Relaxed structures from a DFT study of the aqueous cleavage of the Ge-Si bond of Ge(SiH3)3-SiH3 (a cluster model of SiGe) by water (helped by H3PO4); 3 further explicit waters

They can include metastable forms and fragments. Learned potentials proposed many of the starting structures.

The reactants' complex (1 Ge, 23 H, 8 O, 1 P and 4 Si atoms, singlet), relaxed in B3LYP-D4 in a continuum of water:
37
pbc="F F F"
Si 0.734 -1.008 -1.725
Ge 2.278 0.809 -1.55
Si 3.698 0.503 0.354
Si 1.154 2.921 -1.534
Si 3.677 0.76 -3.489
O -2.855 0.067 -0.222
O 0.948 1.846 2.328
P -0.225 1.008 2.012
O -0.596 1.072 0.489
O -1.493 1.475 2.832
O 0.049 -0.5 2.384
O -1.924 -2.231 2.172
O -2.57 -2.716 -0.436
O -3.573 -0.093 2.488
H 1.277 -2.032 -2.659
H 0.503 -1.668 -0.417
H -0.566 -0.542 -2.27
H 4.05 1.806 0.973
H 3.053 -0.361 1.373
H 4.96 -0.158 -0.077
H 1.894 3.856 -2.426
H -0.225 2.786 -2.069
H 1.104 3.532 -0.185
H 4.389 -0.542 -3.59
H 4.696 1.843 -3.433
H 2.875 0.947 -4.729
H -3.344 0.087 0.627
H -2.743 -0.892 -0.41
H -0.703 -1.162 2.272
H -1.484 0.652 0.196
H -2.325 0.912 2.737
H -2.118 -2.521 1.246
H -1.818 -3.037 2.699
H -3.397 -3.2 -0.589
H -1.916 -3.142 -1.014
H -3.143 -0.98 2.543
H -4.323 -0.098 3.101

The products' complex (1 Ge, 23 H, 8 O, 1 P and 4 Si atoms, singlet), relaxed in B3LYP-D4 in a continuum of water:
37
pbc="F F F"
Si -0.841 -4.372 0.464
Ge 0.121 -2.173 0.329
Si 0.671 -1.221 2.463
Si 1.896 -2.078 -1.291
Si -2.753 1.414 2.489
O -1.238 -1.087 -0.382
O -0.851 1.685 -2.934
P -0.1 2.062 -1.612
O 1.253 1.265 -1.697
O -0.902 1.487 -0.386
O 0.046 3.534 -1.476
O 1.904 4.352 0.368
O 2.888 1.821 0.226
O -1.527 -0.802 -3.075
H 0.151 -5.286 1.086
H -1.177 -4.86 -0.898
H -2.072 -4.339 1.293
H -0.523 -1.209 3.345
H 1.737 -2.049 3.084
H 1.168 0.167 2.284
H 1.336 -1.812 -2.638
H 2.542 -3.416 -1.286
H 2.908 -1.058 -0.934
H -3.317 2.527 1.687
H -3.483 1.324 3.779
H -2.913 0.136 1.755
H -1.318 1.664 2.759
H -2.082 -1.217 0.082
H -1.105 0.699 -3.04
H 1.901 1.429 -0.925
H -1.01 0.479 -0.366
H 1.218 4.154 -0.316
H 2.477 5.024 -0.032
H 2.668 1.353 1.047
H 2.624 2.766 0.382
H -1.451 -1.034 -2.116
H -0.845 -1.33 -3.519
